{"formula": "chalcopyrite CuInSe2", "sg": "I-42d", "case": "+2.4% uniaxial strain along [110]", "xc": "r2SCAN", "E(ε) − E(0) [meV atom⁻¹]": 2.673, "longitudinal stress in uniaxial tension (+) or compression (−) [GPa]": 1.506}
{"formula": "TaTiN2", "sg": "P4/mmm", "case": "+2.4% biaxial strain in the (001) plane", "xc": "r2SCAN", "remark": "doubtful", "E(ε) − E(0) [meV atom⁻¹]": 26.08}
{"formula": "TiVO4", "case": "2D sheet, -0.75% uniaxial strain in its plane, at right angles to a shortest lattice vector", "xc": "CHGNet 0.3.0 (machine-learned potential)", "E(ε) − E(0) [meV atom⁻¹]": 0.063, "uniaxial membrane stress (negative in compression) [N/m]": -0.178}
{"formula": "MgNd2Cu2", "sg": "P4/mbm", "case": "-2.4% biaxial strain in the (001) plane", "xc": "MACE-MPA-0 (machine-learned potential)", "E(ε) − E(0) [meV atom⁻¹]": 4.157, "mean in-plane normal stress in the tension-positive convention [GPa]": -1.073}
{"formula": "Sn4SiGe5", "sg": "Imm2", "case": "+1.5% biaxial strain in the (001) plane", "xc": "GFN1-xTB (tight binding)", "E(ε) − E(0) [meV atom⁻¹]": 3.176, "mean in-plane normal stress in the tension-positive convention [GPa]": 1.119}
{"formula": "monoclinic YScIn2N4", "sg": "Cm", "case": "-2% biaxial strain in the (100) plane", "xc": "PET-MAD-S 1.6 (machine-learned potential)", "E(ε) − E(0) [meV atom⁻¹]": 13.08, "mean in-plane normal stress in the tension-positive convention [GPa]": -8.419}
{"formula": "monoclinic Ga7AlP3As5", "sg": "Cm", "case": "-1.6% biaxial strain in the (001) plane", "xc": "GFN1-xTB (tight binding)", "E(ε) − E(0) [meV atom⁻¹]": 4.005, "mean in-plane normal stress in the tension-positive convention [GPa]": -1.770}
{"formula": "orthorhombic SbNbO4", "sg": "Pna2_1", "case": "-0.5% biaxial strain in the (001) plane", "xc": "MACE-MPA-0 (machine-learned potential)", "E(ε) − E(0) [meV atom⁻¹]": 0.295, "mean in-plane normal stress in the tension-positive convention [GPa]": -0.654}
{"formula": "trigonal TaWTi2N4", "sg": "P3m1", "case": "+2.4% uniaxial strain along [0001]", "xc": "CHGNet 0.3.0 (machine-learned potential)", "E(ε) − E(0) [meV atom⁻¹]": 6.260, "longitudinal stress in uniaxial tension (+) or compression (−) [GPa]": 8.380}
{"formula": "MnRh", "sg": "Pm-3m", "case": "+2% biaxial strain in the (001) plane", "xc": "MACE-MPA-0 (machine-learned potential)", "E(ε) − E(0) [meV atom⁻¹]": 8.163, "mean in-plane normal stress in the tension-positive convention [GPa]": 4.679}
{"formula": "rhombohedral SmLa", "sg": "R-3m", "case": "+1.5% uniaxial strain along [1-100], other dimensions held", "xc": "PET-OMat-S (machine-learned potential)", "E(ε) − E(0) [meV atom⁻¹]": 1.221, "longitudinal stress in uniaxial tension (+) or compression (−) [GPa]": 0.731}
{"formula": "ZrSnSe3Te", "case": "sheet, -1.5% biaxial strain in its plane", "xc": "PET-OMAD-S (machine-learned potential)", "E(ε) − E(0) [meV atom⁻¹]": 4.032, "mean in-plane 2D stress (positive = tensile) [N/m]": -1.039}
{"formula": "orthorhombic Ta3Ru2Rh2Co5", "sg": "Pmm2", "case": "+3% biaxial strain in the (001) plane, other dimensions held", "xc": "PBE", "remark": "doubtful", "E(ε) − E(0) [meV atom⁻¹]": 37.34}
{"formula": "willemite-II Si3N4", "sg": "I-43d", "case": "-1% biaxial strain in the (111) plane", "xc": "SevenNet-0 (machine-learned potential)", "E(ε) − E(0) [meV atom⁻¹]": 3.648, "mean in-plane normal stress in the tension-positive convention [GPa]": -6.079}
{"formula": "monoclinic YSc2Ga3N6", "sg": "C2", "case": "+1.5% biaxial strain in the (010) plane", "xc": "PET-OMat-S+D3(BJ) (machine-learned potential)", "E(ε) − E(0) [meV atom⁻¹]": 6.154, "mean in-plane normal stress in the tension-positive convention [GPa]": 5.837}
{"formula": "zinc-blende InP", "sg": "F-43m", "case": "+1.6% uniaxial strain along [001]", "xc": "PBEsol", "E(ε) − E(0) [meV atom⁻¹]": 1.174, "longitudinal stress in uniaxial tension (+) or compression (−) [GPa]": 0.943}